Within DD-PBE0 on HSE06 geometries, the (C_O + V_O) complex in HZO (No. 7) (polar orthorhombic phase, Hf and Zr in alternate (001) planes, charge -1, spin 1/2, on the O site with 1 Hf and 2 Zr at a mean 2.11 Å and the O site with 2 Hf and 2 Zr at a mean 2.19 Å, about C1 symmetry, nucleus: Hf with 6 O at 2.09 to 2.29 Å and 1 C at 2.15 Å, 6.14 Å from the atom with the most spin) (remark: this charge is never the stable one) is found to have a spin density integrated over the atom's Voronoi cell of 0.018 electrons. Within hybrid DFT (HSE06), interstitial Ru in monoclinic HfO2 (P21/c) (charge +3, spin 1/2, about Ci symmetry, nucleus: Hf with 7 O at 2.03 to 2.22 Å, 3.0 Å from the atom with the most spin, mean of 2 alike) is found to have a spin density integrated over the atom's Voronoi cell of 0.000 electrons and a d contribution to the site's PAW-sphere spin magnetisation of -0.001 electrons. Within hybrid DFT (HSE06), a N_i center in gallium arsenide (charge 0, spin 1/2, about C2v symmetry, nucleus: Ga with 4 As at 2.43 to 2.45 Å, 5.8 Å from the atom with the most spin, mean of 4 alike) is found to have a spin density integrated over the atom's Voronoi cell of 0.008 electrons, a PAW-sphere s spin population of the atom of 0.002 electrons and an integrated p spin density inside the atomic PAW sphere of 0.006 electrons. Within PBEsol on HSE06 geometries, the (Sn_Si + N_i) complex in silicon (charge 0, spin 1/2, about Cs symmetry, nucleus: Sn with 4 Si at 2.55 to 2.64 Å, part of the defect, 3.22 Å from the atom with the most spin) (remark: sensitive to the k-mesh) is found to have a spin density integrated over the atom's Voronoi cell of 0.032 electrons. Within r²SCAN on HSE06 geometries, O on C's site next to interstitial O in 4H-SiC (P63mc) (4H polytype, charge +1, spin 1/2, on the hexagonal site of C, about Cs symmetry, nucleus: C with 4 Si at 1.87 to 1.89 Å, 1.89 Å from the atom with the most spin) (remark: this charge is never the stable one) is found to have a spin density integrated over the atom's Voronoi cell of 0.065 electrons. A V_N center in sinoite (disilicon dinitride oxide) (charge 0, spin 1/2, about C1 symmetry, nucleus: Si with 1 O at 1.62 Å and 3 N at 1.72 to 1.73 Å, 3.04 Å from the atom with the most spin) was studied in r²SCAN on HSE06 geometries (remark: a lower, rearranged state exists; the state is in doubt), where its spin density integrated over the atom's Voronoi cell equals 0.009 electrons. The (C_O + C_O) complex in alpha-quartz silica (charge +1, spin 1/2, about C1 symmetry, nucleus: Si with 2 O at 1.57 Å and 2 C at 1.82 to 1.87 Å, 1.87 Å from the atom with the most spin) was studied in hybrid DFT (HSE06) (remark: this charge is never the stable one), where its spin density integrated over the atom's Voronoi cell equals 0.216 electrons, its PAW-sphere s spin population of the atom equals 0.001 electrons, its integrated p spin density inside the atomic PAW sphere equals 0.100 electrons and its d contribution to the site's PAW-sphere spin magnetisation equals 0.034 electrons. Within r²SCAN on HSE06 geometries, Mg on Si's site in β-Si3N4 (P63/m) (charge -1, spin 1/2, about Cs symmetry, nucleus: Si with 4 N at 1.72 to 1.74 Å, 1.74 Å from the atom with the most spin, mean of 2 alike) is found to have a spin density integrated over the atom's Voronoi cell of 0.001 electrons. Within r²SCAN on HSE06 geometries, a H_i center in cubic diamond (carbon) (charge 0, spin 1/2, about D3d symmetry, nucleus: C with 4 C at 1.54 to 1.56 Å, 2.53 Å from the atom with the most spin, mean of 12 alike) is found to have a spin density integrated over the atom's Voronoi cell of 0.005 electrons. Within hybrid DFT (HSE06), a N_Ge center in germanium (at the measured lattice, charge 0, spin 1/2, about C3v symmetry, nucleus: Ge with 4 Ge at 2.45 to 2.48 Å, 4.21 Å from the atom with the most spin, mean of 6 alike) (remark: probably depends on the cell's size; sensitive to the k-mesh) is found to have a spin density integrated over the atom's Voronoi cell of 0.015 electrons, a PAW-sphere s spin population of the atom of 0.004 electrons and an integrated p spin density inside the atomic PAW sphere of 0.005 electrons. Within hybrid DFT (HSE06), the (Si_Al + H_i) complex in α-alumina (charge +1, spin 1/2, about C1 symmetry, nucleus: Si with 6 O at 1.76 to 1.88 Å, part of the defect, 3.61 Å from the atom with the most spin) (remark: this charge is never the stable one) is found to have a spin density integrated over the atom's Voronoi cell of 0.003 electrons, a PAW-sphere s spin population of the atom of 0.001 electrons, an integrated p spin density inside the atomic PAW sphere of 0.001 electrons and a d contribution to the site's PAW-sphere spin magnetisation of 0.001 electrons. A V_In center in indium phosphide (charge -1, spin 1, about C2v symmetry, nucleus: In with 4 P at 2.56 Å, 4.8 Å from the atom with the most spin, mean of 6 alike) was studied in DD-PBE0 on HSE06 geometries (remark: a lower, rearranged state exists; the ground state is unsure), where its spin density integrated over the atom's Voronoi cell equals -0.001 electrons.